Calculated properties

c-In$_2$O$_3$, W incorporated on the In sublattice, C2 site of the In sublattice, net charge +3, 1x10^20 defects per cm^3, ignoring scattering by free electrons and holes; PBEsol (partly with r2SCAN force constants) + T-matrix and Boltzmann transport (remark: the same calculation in r2SCAN missed its lab check on dopants that give free carriers; the defect's scattering is probably a little low); average phonon-defect scattering rate at 0.5 THz due to force-constant changes only: 0.087 ns⁻¹; average phonon-defect scattering rate at 1 THz due to force-constant changes only: 1.3 ns⁻¹; average phonon-defect scattering rate at 1.5 THz due to force-constant changes only: 6.2 ns⁻¹; average phonon-defect scattering rate at 2 THz due to force-constant changes only: 24 ns⁻¹; average phonon-defect scattering rate at 3 THz due to force-constant changes only: 110 ns⁻¹; average phonon-defect scattering rate at 4 THz due to force-constant changes only: 110 ns⁻¹
intermediate of the gas-phase reaction MoOCl4 + Si(OSiH3)3 → MoCl4 + Si(O)(OSiH3)3, doublet, with both the old and the new bonds; second reactant: a molecular model of an E′ centre, which is a threefold Si with an unpaired electron; surface modeled: silica; r2SCAN-D4//ωB97X-D3(BJ) (remark: not checked against measurements); enthalpy at 298 K with respect to the infinitely separated reactants: -306.4 kJ mol⁻¹
the reaction IrI2* → IrI* + I* on Si-terminated IrSi(011) (axes b < a < c); harmonic transition-state theory on RPBE//rev-vdW-DF2; lg(k$_{fwd}$/s⁻¹) at 200 °C: 10.1; lg(k$_{fwd}$/s⁻¹) at 300 °C: 10.5; lg(k$_{fwd}$/s⁻¹) at 400 °C: 10.7; base-10 logarithm of the per-site reverse rate constant in s⁻¹ at 300 °C and unit coverages: 9.5
vapor-phase oxidative addition (OA) step Mo(CO)5 + SiH2Cl2 → MoH(SiHCl2)(CO)5; ωB97X-D3(BJ) (remark: the bond is only partly broken in the product); internuclear distance R(Si-H) of the ruptured bond in the reaction product: 1.65 Å; Mayer bond order of the broken Si-H bond in the product: 0.51; newly formed Mo–Si bond distance in the product: 2.56 Å; Mayer bond index for the Mo-Si bond formed in the product: 0.58; newly formed Mo–H bond distance in the product: 1.77 Å; Mayer bond index for the Mo-H bond formed in the product: 0.44
diamond-cubic Ge (Fd-3m), Si on Ge's site, neutral; r2SCAN; Si displacement from the ideal lattice site: 0.00 Å
hydroxylated wurtzite ZnO(0001) (5.6 bridging OH/nm²), reaction O-H* + Hf(NMe2)4 → O-Hf(NMe2)3* + HNMe2 (Hf(NMe2)4 = tetrakis(dimethylamido)hafnium), cell footprint 1.08 nm²; r2SCAN+rVV10 (remark: not checked against measurements; the polar slab has an unscreened field); energy of the adsorbed products relative to the separated reactants: -3.69 eV; overall reaction energy, separated reactants to separated products: -2.77 eV; ΔE$_{rxn}$ (separated reactants → separated products, surface annealed): -3.51 eV; ΔE$_{des}$ (gaseous product): 0.93 eV
[GeF$_4$(OH)(H$_2$O)]⁻(aq), singlet state, octahedral geometry; ωB97M-V/SMD//B3LYP-D4 with 12 explicit outer waters; total charge on the outer waters from IAO population analysis: -0.08 e
dried amorphous SiO2, with strained, exposed Si and 1.4 free OH per nm², Si atom (bonded to O and 3 C) of intact adsorbed SiMe3(OEt), coverage 0.69 per nm²; r2SCAN ΔSCF on r2SCAN+rVV10 geometries (remark: not checked against measurements; one small patch, and a learned potential made the glass; the surface is metastable, as it has a lower form); core-level Si 2p3/2 binding-energy shift (relative to Si bonded to O and 3 C in gaseous SiMe3(OEt)): 1.29 eV; initial-state part of the Si 2p3/2 shift (relative to Si bonded to O and 3 C in gaseous SiMe3(OEt)): 1.94 eV; final-state (screening) part of the Si 2p3/2 shift (relative to Si bonded to O and 3 C in gaseous SiMe3(OEt)): -0.65 eV
isolated Ni atom on substrate-free 1H-MoS$_2$ single layer with a same-side S vacancy pair on nearest-neighbour sites of the upper face, transition state for permeation through the layer; r2SCAN+rVV10 (remark: the top is a crossing of two electronic states); vertical displacement from the sheet midplane, upward positive: -0.72 Å; Bader effective charge of Ni, positive for electron loss: 0.24 e; atomic moment of nickel by Hirshfeld analysis: 0.38 Bohr magnetons; total magnetic moment: 2 Bohr magnetons; shortest Ni-S distance: 2.12 Å; shortest Ni-Mo distance: 2.42 Å
monoclinic HfO2 (P21/c), C on O's site next to interstitial H, charge +3, on the O site with 3 Hf at 2.04 to 2.14 Å, atom: O with 1 C at 1.46 Å and 3 Hf at 2.20 to 2.32 Å, 1.5 Å from the defect; r2SCAN; ground-state partial charge on oxygen from Bader analysis: -1.24 e; Bader charge difference Δq of O (defective minus pristine crystal): 0.11 e
dissociative electron attachment to gas-phase ClO$_3$ yielding O⁻ and ClO$_2$; ωB97M-V//ωB97X-D3(BJ) (remark: not checked against measurements); thermochemical onset at 0 K: 0.04 eV
Ag (Fm$\bar{3}$m), unsupported (110) film with a thickness of 1.16 nm, made, 8-layer slab; r2SCAN (remark: this method missed its lab check on elements' work functions); work function: 4.17 eV
splitting of CH$_3$C(C)CO* into co-products CH$_3$CC* and CO* on the (0001) face of ruthenium; RPBE//rev-vdW-DF2 (remark: not checked against measurements); reaction energy with each species adsorbed separately: -0.76 eV
reaction Mo((CH3)3CN)2(N(CH3)2)2* → Mo((CH3)3CN)2(CH3NCH2)(N(CH3)2)* + H* on Mo(110) precovered with 9.1 H per nm², 1.75 nm² of surface per periodic cell; harmonic transition-state theory on optB88-vdW//rev-vdW-DF2 (remark: the same calculation in rev-vdW-DF2 missed its lab check on clean surfaces' barriers; may be too fast, as any rise to the separated fragments isn't counted); lg(k$_{fwd}$/s⁻¹) at 200 °C: 9.3; lg(k$_{fwd}$/s⁻¹) at 300 °C: 10.0; lg(k$_{fwd}$/s⁻¹) at 400 °C: 10.4; log10 of the probability of reaction per impinging gas molecule at 300 °C, provided the layer does not block it: 0.0
gaseous Mn(CO)3⁻, triplet, anion of: tricarbonylmanganese; ωB97M-V//ωB97X-D3(BJ) (remark: a ground state's spin is unsure; spin-contaminated); quintet–triplet electronic energy gap (E$_Q$ − E$_T$): 0.09 eV
bare C54-TiSi2(001), surface Ti atom (bonded to 7 Si, and to O of the adsorbate; level with the adsorbate-free surface's top heavy atom) beside intact adsorbed acetone, coverage 0.64 per nm²; PBEsol ΔSCF on r2SCAN+rVV10 geometries (remark: its lab check passed, but had no case like this; the thin slab distorts; the surface is metastable, as it has a lower form; its calibration, in a metal, may not carry over); Ti 2p3/2 XPS peak position on a Fermi-referenced binding-energy scale calibrated with one measured line: 453.90 eV